Simulation summary

Within r2SCAN, La2Zn3InAl4 (space group P-4m2) is found to have a L* of 81, a CIE 1976 a* coordinate of 1, a b* value of -1 and a chroma C* of 2.
Within r2SCAN, orthorhombic NbNiPd (space group Pmmn, #59) is found to have an average interband contribution to Im(ε) in the 800–2500 nm range of 30.
Ba2AgS2I2 (space group I4/mmm) was studied in r²SCAN+rVV10, where its average Bader charge of Ag equals 0.51 e, its average Bader charge of Ba equals 1.50 e, its average Bader charge of S equals -1.01 e and its average Bader charge of I equals -0.75 e.
Within HSE06, monoclinic AcNp₂O₈ (space group C2/m, #12) is found to have a calculated minimum direct band gap of 0.36 eV.